Computed values

Crystal & Space group & Functional & DOS(EF) [per eV per atom] \\
\hline
CaScPt & P4/nmm & r²SCAN & 1.05 \\
IrRh₃Y₄ & P4/mmm & r²SCAN & 0.35 \\
HfN₄NbTi₂ & P2/m & r²SCAN & 0.41 \\
LiS₃SeSn₂ & R-3m & r²SCAN & 0.35 \\
Ga₂LaPtRu & P4/nmm & r²SCAN & 0.65 \\
Hf₃Se₈U & C2/m & r²SCAN+rVV10 & 0.26 \\
Sc3AuC & P-6 & r²SCAN & 0.90 \\
La5Se5S2 & C2/m & r²SCAN+rVV10 & 0.16 \\
AlCoIrZn & F-43m & r²SCAN & 0.23 \\
NbNi₂S₃ & P2₁/m & r²SCAN+rVV10 & 0.52 \\
AlAu₄Zr₅ & P4/mmm & r²SCAN & 0.91 \\
SrLa2Mn2O7 & I4/mmm & r²SCAN+U & 0.080 \\